DFT results

When Pu2I3F in C2/m is calculated with r2SCAN+rVV10, the 6d orbital population per Pu atom (occupied states) is 1.4, the occupied Pu 6d band centre relative to the VBM is -4.00 eV, the 5f orbital population per Pu atom (occupied states) is 5.7, the occupied Pu 5f band centre relative to the VBM is -0.81 eV, the 5p orbital population per I atom (occupied states) is 5.1 and the occupied I 5p band centre relative to the VBM is -4.26 eV.

When Pd2BaAs2 in #129 is calculated with DFT (r2SCAN), the 4p orbital population per As atom (occupied states) is 3.8 and the centroid of the occupied As 4p PDOS (EF = 0) is -3.24 eV.

We ran r2SCAN+rVV10 on PbCsI2Cl in #123 and found that its 5p orbital population per Cs atom (occupied states) is 6.0, its occupied Cs 5p band centre relative to the VBM is -8.53 eV, its 6s orbital population per Pb atom (occupied states) is 1.9, its occupied Pb 6s band centre relative to the VBM is -7.33 eV, its 6p orbital population per Pb atom (occupied states) is 1.5 and its 5p orbital population per I atom (occupied states) is 5.4.

When C26H38N4NiO4 in #2 is calculated with r2SCAN+rVV10, the 2p orbital population per C atom (occupied states) is 2.8, the occupied C 2p band centre relative to the VBM is -6.16 eV, the 2p orbital population per O atom (occupied states) is 4.5 and the occupied O 2p band centre relative to the VBM is -4.89 eV.

When T-phase Al18Mn2Mg3 is calculated with DFT (r2SCAN), the 3d orbital population per Mn atom (occupied states) is 6.1, the centroid of the occupied Mn 3d PDOS (EF = 0) is -2.52 eV, the 3p orbital population per Al atom (occupied states) is 2.3 and the centroid of the occupied Al 3p PDOS (EF = 0) is -4.34 eV.

We ran DFT (r2SCAN) on ZnCo5Sc2B2 in #127 and found that its 3d orbital population per Sc atom (occupied states) is 2.0, its centroid of the occupied Sc 3d PDOS (EF = 0) is -2.35 eV, its 3d orbital population per Co atom (occupied states) is 7.9, its centroid of the occupied Co 3d PDOS (EF = 0) is -1.85 eV, its 3d orbital population per Zn atom (occupied states) is 9.9 and its centroid of the occupied Zn 3d PDOS (EF = 0) is -6.93 eV.

We ran DFT (r2SCAN) on Co3LaSiB in #191 and found that its 3p orbital population per Si atom (occupied states) is 2.9, its centroid of the occupied Si 3p PDOS (EF = 0) is -3.93 eV, its 2p orbital population per B atom (occupied states) is 2.6 and its centroid of the occupied B 2p PDOS (EF = 0) is -3.86 eV.

When Bi5Au2Ba4 in #10 is calculated with r2SCAN+rVV10, the 6p orbital population per Bi atom (occupied states) is 4.0 and the centroid of the occupied Bi 6p PDOS (EF = 0) is -2.15 eV.

We ran DFT (r2SCAN) on Al5Zn3 in #2 and found that its 3d orbital population per Zn atom (occupied states) is 9.9, its centroid of the occupied Zn 3d PDOS (EF = 0) is -8.03 eV, its 3p orbital population per Al atom (occupied states) is 2.5 and its centroid of the occupied Al 3p PDOS (EF = 0) is -4.35 eV.

We ran DFT (r2SCAN) on Ti4Ni3Rh in R-3m and found that its 3d orbital population per Ti atom (occupied states) is 2.9, its centroid of the occupied Ti 3d PDOS (EF = 0) is -2.32 eV, its 3d orbital population per Ni atom (occupied states) is 8.8, its centroid of the occupied Ni 3d PDOS (EF = 0) is -2.46 eV, its 4d orbital population per Rh atom (occupied states) is 8.3 and its centroid of the occupied Rh 4d PDOS (EF = 0) is -3.60 eV.

When Ru5MnZr6 in #71 is calculated with DFT (r2SCAN), the 4d orbital population per Zr atom (occupied states) is 2.9, the centroid of the occupied Zr 4d PDOS (EF = 0) is -2.60 eV, the 3d orbital population per Mn atom (occupied states) is 6.0, the centroid of the occupied Mn 3d PDOS (EF = 0) is -1.12 eV, the 4d orbital population per Ru atom (occupied states) is 7.4 and the centroid of the occupied Ru 4d PDOS (EF = 0) is -2.61 eV.

We ran r2SCAN+U on Fr2CrF5 in P4/mmm and found that its 3d orbital population per Cr atom (occupied states) is 3.9, its occupied Cr 3d band centre relative to the VBM is -2.14 eV, its 2p orbital population per F atom (occupied states) is 5.7 and its occupied F 2p band centre relative to the VBM is -3.34 eV.